Computed values

Within RPBE-D3//r2SCAN+rVV10, HBr adsorbed on low-cristobalite SiO2(101) with a surface OCH3 density of 4.9 nm⁻² (undissociated, 0.61 molecules/nm²) (remark: not checked against measurements; distant slab atoms move, so it may depend on the cell's size; at best metastable, as a reacted form is lower in r2SCAN+rVV10) is found to have an adsorption energy (negative if bound) of -0.32 eV.
A nearest-neighbor v_O–Sr_Hf pair in baddeleyite-type hafnium oxide (charge -1, spin 1/2, on the O site with 3 Hf at a mean 2.08 Å, about C1 symmetry, nucleus: O with 4 Hf at 2.15 to 2.29 Å, 2.15 Å from the atom with the most spin) was studied in HSE06, where its isotropic ¹⁷O hyperfine coupling a equals -23.9 MHz, its axial ¹⁷O hyperfine coupling b (A∥ = a + 2b) equals -2.25 MHz, its quadrupole coupling eQVzz/h of ¹⁷O equals -0.99 MHz, its field-gradient asymmetry η equals 0.44, its net spin on the atom (in its Voronoi cell) equals 0.018 electrons and its net s spin on the atom (in its PAW sphere) equals 0.003 electrons.